First-principles data

Compound & Symmetry & Case & Method & Remark & Surface energy γ [J/m^2] \\
\hline
TaHfCN & P3m1 & (11-20) surface plane, film thickness 9.3 Å & DFT (r2SCAN) & - & 3.24 \\
Ga3InN2Sb2 & R3m & (11-20) surface plane, film thickness 9.5 Å & r2SCAN+D4 & - & 0.05 \\
Pd5Rh & P4/mmm & (110) surface plane, film thickness 7.7 Å & DFT (r2SCAN) & - & 1.88 \\
Pd4LaCaGe2 & P-6m2 & (11-20) surface plane, film thickness 8.7 Å & DFT (PBEsol) & - & 1.19 \\
cubic Zr2C & - & (001) surface plane, film thickness 7.0 Å & vdW-DF3-opt1 & doubtful: it includes the strain energy of another functional's geometry & 1.99 \\
AlIn3N2As2 & Cm & (010) surface plane, film thickness 7.3 Å & PET-MAD-S 1.6 (machine-learned potential) & - & 0.39 \\
PdZrSi & P-62m & (10-10) surface plane, film thickness 11.4 Å & DFT (r2SCAN) & - & 2.34 \\
Al2CuNi2 & P3m1 & (11-20) surface plane, film thickness 7.9 Å & SevenNet-l3i5 (machine-learned potential) & - & 1.47 \\
AuNb8 & I4/mmm & (100) surface plane, film thickness 4.8 Å & DFT (PBEsol) & - & 2.88 \\
SnAgNb4C2 & P-6m2 & (11-20) surface plane, film thickness 6.3 Å & DFT (PBEsol) & - & 2.33 \\
Pt3Co & I4/mmm & (100) surface plane, film thickness 7.6 Å & MEAM (force field) & - & 2.30 \\
TiAu2Zn2 & Cmcm & (010) surface, 8.6 Å film & hybrid DFT (HSE06) & doubtful: it includes the strain energy of another functional's geometry & 1.11 \\
Ga2Pd2Ba3 & Immm & (100) surface plane, film thickness 8.7 Å & HSE12 & doubtful: it includes the strain energy of another functional's geometry & 0.56 \\
KPF6 & R-3 & (11-20) surface plane, film thickness 11.0 Å & GAM & doubtful: it includes the strain energy of another functional's geometry & 0.08 \\
NiAs-type BaO & P63/mmc & (10-10) surface, 13.0 Å film & DFT (r2SCAN) & - & 0.69 \\
Al3Ru5Ti2 & P2/m & (110) surface plane, film thickness 11.1 Å & DFT (PBEsol) & - & 2.97 \\
Nb4Ta5Zr & P4/mmm & (101) surface plane, film thickness 9.7 Å & DFT-LDA & doubtful: it includes the strain energy of another functional's geometry & 2.77 \\
TlAg2AsS4 & I222 & (010) surface plane, film thickness 6.8 Å & HISS & doubtful: it includes the strain energy of another functional's geometry & 0.15 \\
HgCd2SSe2 & Cmc2_1 & (110) surface plane, film thickness 12.8 Å & DFT (r2SCAN) & - & 0.26 \\
Al2Mo & Cmcm & (001) surface plane, film thickness 7.3 Å & HISS & doubtful: it includes the strain energy of another functional's geometry & 2.57 \\
YMg2Sr & P4/mmm & (110) surface plane, film thickness 11.1 Å & optB88-vdW & doubtful: it includes the strain energy of another functional's geometry & 0.85 \\
Cu2Ta & P6/mmm & (11-20) surface plane, film thickness 10.5 Å & DFT (r2SCAN) & - & 2.43 \\
EuGa & C2/m & (001) surface, 15.7 Å film & hybrid DFT (HSE06) & doubtful: it includes the strain energy of another functional's geometry & 0.46 \\
Ta2MnFe & Fm-3m & (110) surface, 6.4 Å film & r2SCAN+rVV10 & doubtful: it includes the strain energy of another functional's geometry & 2.99 \\
PdNbTa & P4/nmm & (100) surface plane, film thickness 8.2 Å & SCAN+rVV10 & doubtful: it includes the strain energy of another functional's geometry & 2.88 \\
Al2GaScO6 & P-3m1 & (10-10) surface plane, film thickness 8.2 Å & DFT (r2SCAN) & - & 1.33 \\
BaN3Cl & P2_1/m & (010) surface plane, film thickness 8.9 Å & r2SCAN+SOC & doubtful: it includes the strain energy of another functional's geometry & 0.36 \\
IrV5 & Cmmm & (100) surface plane, film thickness 8.5 Å & r2SCAN+SOC & - & 2.94 \\
Fe2CoSe4 & C2/m & (010) surface plane, film thickness 5.2 Å & BEEF-vdW & doubtful: it includes the strain energy of another functional's geometry & 0.49 \\
Ni2Ti3 & P4/mmm & (101) surface plane, film thickness 8.7 Å & DFT (PBEsol) & - & 2.38 \\
Mg2Cd3S4Se & R3m & (11-20) surface, 6.2 Å film & DFT-LDA & doubtful: it includes the strain energy of another functional's geometry & 0.67 \\
RbCsBr2F2 & I4mm & (100) surface plane, film thickness 10.4 Å & optB88-vdW & doubtful: it includes the strain energy of another functional's geometry & 0.41 \\